We ran transition-state theory on r2SCAN+rVV10 on a single Al adatom at an Si-substituted B-type step of Al(111), with every second edge atom replaced by Si (remark: this method missed its lab check on barriers; the added element's arrangement is assumed) and found that its rate per path of hopping along the step's foot (25 °C) is 500000 s⁻¹, its rate per path of hopping along the step's foot (100 °C) is 1.2e+07 s⁻¹, its rate per path of hopping along the step's foot (250 °C) is 4.5e+08 s⁻¹ and its rate per path of hopping along the step's foot (400 °C) is 3.4e+09 s⁻¹. We ran r²SCAN on a Ga atom (neighbours O at 1.77, 1.80 and 1.88 Å; nearest metal Ga at 2.87 Å; 1.7 Å from the defect) at an O vacancy (charge +1; the missing O was bonded to 3 Ga; nearest metals Ga at 1.7 Å, Ga at 1.9 Å, Ga at 2.2 Å, Ga at 3.4 Å and Ga at 3.5 Å) in amorphous phase of In-Ga-Zn-O with 1:3:2 cation stoichiometry (remark: not checked against measurements; a learned potential made the glass; this method's Ga and In couplings were 30 to 70% too small in two measured radicals; the isotropic part lacks core polarization; this form is never the stable one in HSE06) and found that its isotropic ⁶⁹Ga hyperfine coupling is 361 MHz, its principal ⁶⁹Ga hyperfine value (smallest in size) is 324 MHz, its principal ⁶⁹Ga hyperfine value (middle in size) is 327 MHz and its principal ⁶⁹Ga hyperfine value (largest in size) is 433 MHz. We ran LAK on r2SCAN geometries on an O atom (bonded to 4 In at 2.11 to 2.34 Å) in a-InGaO (In:Ga = 3:1) (defect-free, melt-quenched sample 4) (remark: such values missed their lab check; a learned potential made the glass) and found that its quadrupole coupling C_Q of ¹⁷O is 2.85 MHz. When a free-standing ZrO2 slab (parent phase: monoclinic P21/c, orientation: (111), cation layers: 2) (clean surface) is calculated with HSE06 on r2SCAN+rVV10 geometries (remark: this method missed its lab check; the k-mesh can miss a band edge), the ionisation energy (from the bulk band edge, mean of both faces) is 7.90 eV. When an In atom (with a share of the trapped electrons; neighbours O at 2.11, 2.15, 2.16, 2.28 and 2.41 Å; nearest metal In at 2.98 Å; 2.26 Å from the defect) at an O vacancy holding one H (charge -1; as H on metal; the missing O was bonded to 4 In; nearest metals In at 1.9 Å, In at 2.0 Å, In at 2.3 Å, In at 2.3 Å and Ga at 3.5 Å) in amorphous phase of In-Ga-Zn-O with 3:1:2 cation stoichiometry is calculated with LAK on r2SCAN geometries (remark: such values missed their lab check, which had only other elements; a learned potential made the glass; metals trap two of the electrons, and in HSE06 such forms are almost never as stable as charge +1), the quadrupole coupling C_Q of ¹¹⁵In is 266 MHz and the field-gradient asymmetry η is 0.21. When copper replacing silicon in low quartz (silica) (total magnetic moment 3 μB for q = 0 and 2 μB for q = -1) is calculated with HISS (remark: such values missed their lab check), the relaxation energy (charge 0, from the geometry of charge -1) is 0.97 eV, the Huang Rhys factor (charge 0, from the geometry of charge -1) is 29, the effective phonon energy (charge 0, along the 0/-1 configuration coordinate) is 24 meV, the relaxation energy (charge -1, from the geometry of charge 0) is 1.04 eV, the Huang Rhys factor (charge -1, from the geometry of charge 0) is 30 and the effective phonon energy (charge -1, along the 0/-1 configuration coordinate) is 26 meV. When a surface Ni atom (bonded to 6 Al and 4 Ni, and to Ti of the adsorbate; 0.3 Å below the adsorbate-free surface's top heavy atom) beside intact adsorbed Ti(OMe)4 on clean NiAl(110) slab (at a coverage of 1.08/nm²) is calculated with r2SCAN ΔSCF on r2SCAN+rVV10 geometries (remark: its lab check passed, but had no case like this), the core-level Ni 2p3/2 binding energy (from the Fermi level, calibrated to one measured line) is 853.39 eV, the core-level Ni 2p3/2 binding-energy shift (relative to the substrate's own line) is 0.52 eV, the initial-state part of the Ni 2p3/2 shift (relative to the substrate's own line) is 0.48 eV and the final-state (screening) part of the Ni 2p3/2 shift (relative to the substrate's own line) is 0.04 eV. We ran r2SCAN+rVV10//rev-vdW-DF2 on Mo(CO)2 on N-precovered Mo(321) (10.8 N/nm²) (surface cell area 1.11 nm²) (remark: the same calculation in rev-vdW-DF2 missed its lab check on clean surfaces; the surface itself rearranges; the layer rearranges into a higher form than its reference, and a lower one may exist; the layer has a lower arrangement that the search missed; the search may have missed a lower arrangement of the layer) and found that its formation energy (against Mo(s), CH4(g), H2O(g) and H2(g)) is 2.61 eV and its change in adsorption energy from the clean surface (positive if weaker) is 1.36 eV. When anti-site disordering in ruthenium aluminide (RuAl) in Pm-3m, No. 221 (long-range order parameter S = 0.00, with 1 fully ordered and 0 fully disordered) is calculated with PBEsol (remark: a cell changed shape, which a film might not allow), the root-mean-square displacement of the atoms from their lattice sites is 0.41 Å and the largest principal strain against the perfect crystal at equal volume (in any cell, uncertain by up to 2 points) is 10.6 %. We ran r²SCAN on an O vacancy with added H near the interface of amorphous HfO2 on amorphous In2O3 (2.4 Å into the amorphous In2O3 from interface 1) (remark: one site in one model; a lower structure may be missing; the passivant doesn't stay bonded at the defect; includes a wider rearrangement of the stack; not checked against measurements) and found that its binding energy (positive if bound) relative to interstitial H 4.9 Å into the amorphous In2O3 (Fermi level at the VBM of amorphous In2O3) is -0.76 eV, its binding energy (positive if bound) relative to interstitial H 4.9 Å into the amorphous In2O3 (Fermi level at mid-gap of amorphous In2O3) is -0.76 eV and its binding energy (positive if bound) relative to interstitial H 4.9 Å into the amorphous In2O3 (Fermi level at the CBM of amorphous In2O3) is -0.76 eV. We ran r2SCAN + Boltzmann transport with a constant mean free path on TaMoN (tantalum molybdenum nitride) in P4/nmm, No. 129 (r²SCAN geometry) (remark: not checked against measurements; the lattice has imaginary phonons at 295 K in one or more functionals) and found that its transverse orbital magnetoresistance Δρ/ρ (averaged over three axes, with field times mean free path at 100 T nm) is 1.4 %, its transverse orbital magnetoresistance Δρ/ρ (averaged over three axes, with field times mean free path at 1000 T nm) is 36 %, its longitudinal orbital magnetoresistance Δρ/ρ (averaged over three axes, with field times mean free path at 100 T nm) is 0.63 % and its longitudinal orbital magnetoresistance Δρ/ρ (averaged over three axes, with field times mean free path at 1000 T nm) is 6.6 %. We ran r2SCAN+rVV10 on the reaction Zr(NMe2)4 → Zr(NMe2)3* + NMe2* (Zr(NMe2)4 = tetrakis(dimethylamido)zirconium) at a full inhibitor layer of acetic acid (bound by AcOH → C2H3O2* + ½ H2; 7.4 per nm²), less one molecule per cell, on bare W(110) (1.48 nm² cell) (remark: not checked against measurements; a higher saddle may lie on the way; from a constrained structure, not a true saddle; the inhibitors move aside, over an unknown barrier) and found that its transition-state energy (relative to the separated reactants) is 2.27 eV, its activation barrier (from the adsorbed state) is 2.83 eV and its shift of the transition-state energy by the inhibitor (inhibited less uninhibited surface, each at its best site) is 5.98 eV. We ran ωB97M-V/SMD//B3LYP-D4 on F⁻-induced Si–Si bond scission in the silicon model cluster Si(SiH3)(OH)F–SiH3 in water (3 additional explicit water molecules, 1 M etchant, associative mechanism) (remark: this method missed its lab check) and found that its electronic energy of the product complex relative to the separated reactants is -183.3 kJ/mol. We ran r2SCAN+rVV10 on the etch step (*Ge)2(*GeH)GeH + NH3(g) → (*Ge)2GeH(NH2) + *GeH2 (NH3 breaking the Ge-Ge dimer bond) on H-Ge(100) surface (2×1, 1 H on each dimer atom) (1.28 nm² surface cell) and found that its zero-point correction to the activation barrier (from the adsorbed state) is 0.03 eV, its zero-point correction to the transition-state energy (relative to the separated reactants) is 0.07 eV, its zero-point correction to the adsorption energy before reaction is 0.04 eV and its zero-point correction to the reaction energy (from the separated reactants to the product) is -0.05 eV. We ran a collision-limit estimate on ωB97M(2)//PBE0-D3(BJ) on the gas-phase reaction MoCl2 → MoCl + Cl (remark: not checked against measurements) and found that its log10 of an upper bound on the high-pressure rate constant in s⁻¹ (200 °C) is -27.1, its log10 of an upper bound on the high-pressure rate constant in s⁻¹ (300 °C) is -19.6 and its log10 of an upper bound on the high-pressure rate constant in s⁻¹ (400 °C) is -14.4. When gaseous SnCl4(NMe3) (name: tetrachloro(trimethylamine)tin) is calculated with ωB97M-V//ωB97X-D3(BJ), the change in the cation's energy on relaxing from the neutral's geometry (the cation is in loosely held pieces) is -2.30 eV and the change in the anion's energy on relaxing from the neutral's geometry is -1.18 eV.